Calculated properties

With HSE06 hybrid DFT, we obtain for Ca3Be4P4F2 in I4/mmm (carriers: holes) (remark: or more) a hole mass in HSE06, in the heaviest direction of 50 mₑ.
With HSE06 hybrid DFT, we obtain for SrMgSbBr in R-3m (remark: or more) a hole mass in HSE06, in the heaviest direction of 50 mₑ.